compound, space group, system, method, remark, result, experiment
cubic La3Pd3Bi4, "I-43d, cubic", (110) face, r2SCAN+rVV10, -, WF 3.91 eV, -
trigonal Fe2Ge, "P-3m1, trigonal", -, DFT-r2SCAN, -, density ρ 8.10 g cm⁻³; energy relative to competing phases 135 meV atom⁻¹; crystal binding energy relative to isolated atoms 4.34 eV atom⁻¹; electronic density of states at the Fermi level N(EF) 0.50 per eV per atom, -
rhombohedral Rb2Ba3Si4Te4O24, "R-3, rhombohedral", -, r2SCAN+rVV10, -, density ρ 5.10 g cm⁻³; energy relative to competing phases 41 meV atom⁻¹; crystal binding energy relative to isolated atoms 5.10 eV atom⁻¹, -
orthorhombic CsIn3Br6, "Pnnm, orthorhombic", -, r2SCAN+rVV10, -, magnetic moment per atom 0.00 μB/atom, -
La2SmO3I3, Cmme, -, DD-r2SCANH, 4f levels left out, theoretical bandgap energy 5.64 eV, -
tetragonal CsRh14Te2, "P4/mmm, tetragonal", -, r2SCAN+rVV10, -, shear modulus G 74 GPa; E 183 GPa, -
triclinic Cu16HgIn8Al8S31, "P1, triclinic", -, r2SCANh, -, volume 20.0 Å³/atom, -
trigonal Ti3Ga2B4, "P-3m1, trigonal", -, DFT-r2SCAN, -, magnetic moment per atom 0.00 μB/atom, -
orthorhombic NiRu, "Pmmn, orthorhombic", (001) face, DFT-r2SCAN, -, WF 4.45 eV, -
tetragonal Ti4N5, "I4/m, tetragonal", -, DFT-PBEsol, -, density ρ 4.84 g cm⁻³; energy relative to competing phases 70 meV atom⁻¹; electronic density of states at the Fermi level N(EF) 0.21 per eV per atom, -
monoclinic Ca3Gd9Al13Si7O44N4, "C2, monoclinic", -, DFT-HSE06, -, theoretical bandgap energy 4.17 eV, -
KCu3Zr2O6, P63/mcm, -, DFT-r2SCAN, -, density ρ 4.71 g cm⁻³; energy relative to competing phases 68 meV atom⁻¹; crystal binding energy relative to isolated atoms 5.62 eV atom⁻¹, -
RbLiO, Cmce, -, DFT-HSE06, -, theoretical minimum vertical gap between the valence and conduction bands 3.72 eV; theoretical band gap including spin-orbit coupling 3.72 eV; density ρ 3.60 g cm⁻³; energy relative to competing phases -3 meV atom⁻¹, -
Na8Hf(SO4)6, P-3, -, r2SCAN+rVV10, -, volume 13.8 Å³/atom, -
pyrochlore samarium stannate, -, -, DFT-HSE06, 4f levels left out, theoretical minimum vertical gap between the valence and conduction bands 4.51 eV, -
clinocervantite (antimony tetroxide), -, -, r2SCAN+rVV10, -, ΔHf -1.57 eV atom⁻¹, Sb2O4 (phase not stated): formation enthalpy = -213 kcal/mol (298 K)
trigonal Hf9GeTe17, "P3m1, trigonal", -, DFT-r2SCAN, -, density ρ 7.49 g cm⁻³; energy relative to competing phases 79 meV atom⁻¹; crystal binding energy relative to isolated atoms 4.58 eV atom⁻¹; electronic density of states at the Fermi level N(EF) 0.27 per eV per atom, -
orthorhombic Cs2Ti9Pb5Bi6, "Fmmm, orthorhombic", -, r2SCAN+rVV10, -, theoretical bandgap energy 0.00 eV, -
cubic Laves phase HfCr2, -, (111) face, DFT-r2SCAN, -, surface energy σ 2.27 J/m2, -
trigonal KNaGa2O(BO3)2, "P-31c, trigonal", -, DFT-r2SCAN, -, shear modulus G 35.6 GPa; E 91.3 GPa, -
hexagonal PdAuBi, "P63/mmc, hexagonal", (10-12) face, r2SCAN+rVV10, -, WF 4.24 eV, -
tetragonal Zr15Ag2Hg2Sn, "P42/m, tetragonal", (210) face, r2SCAN+rVV10, -, surface energy σ 2.12 J/m2, -
monoclinic Li2HgAl2S5, "C2, monoclinic", phosphorus replacing sulfur, "the study of a defect (r2SCAN, along one configuration coordinate)", -, RT width of the acceptor PL band 0.39 eV; Huang–Rhys parameter S of the defect center 12.6, -
tetragonal SrHgTe2, "I4/mcm, tetragonal", -, G0W0@r2SCAN (with r2SCAN's spin-orbit coupling added), -, theoretical smallest direct gap from G0W0 with spin-orbit coupling 1.40 eV; theoretical difference between the direct and fundamental band gaps (G0W0+SOC) 0.14 eV, -
tetragonal AgI (silver iodide), "P4/nmm, tetragonal", (102) face, r2SCAN+rVV10, perhaps lowered by a distortion, surface energy σ 0.25 J/m2, -
trigonal Ga8RhO12F3, "P-3, trigonal", -, r2SCAN+rVV10, -, volume 10.2 Å³/atom, -
Zr4Fe3RuGe4, P-42m, -, DFT-r2SCAN, -, shear modulus G 77 GPa; E 197 GPa, -
MnPdSb4, P2/m, -, DFT-r2SCAN, -, volume 24.1 Å³/atom, -
hexagonal RaBiO2(BO3), "P-62c, hexagonal", -, DD-RSH-CAM with spin-orbit coupling, -, theoretical Eg^dir − Eg (DD-RSH-CAM) 0.00 eV, -
orthorhombic ZrCo2Si2, "Pbcm, orthorhombic", (011) face, DFT-r2SCAN, -, WF 4.25 eV, -
rhombohedral ordered Hg0.5Cd0.5Te, "R3m, rhombohedral", -, r2SCAN+rVV10, -, bulk modulus K 43 GPa, -
RbKAl2Ta2O6F6, Imm2, element: K, "a learned potential, harmonic, on a structure that the potential relaxed and DFT didn't", -, "minimum optical mode frequency at Γ from a machine-learning force field (MLFF, imaginary modes negative) 30 cm^-1; MLIP highest zone-center phonon frequency without the non-analytical correction 958 cm^-1; MLIP-predicted frequency of the softest cell-doubling mode (negative for an unstable mode) 24 cm^-1; imaginary soft-mode frequency from an ML potential (most negative value, 0 if none) 0 cm^-1; upper limit of the phonon spectrum predicted by an ML potential 985 cm^-1; MLIP-predicted mean phonon wavenumber 350 cm^-1", -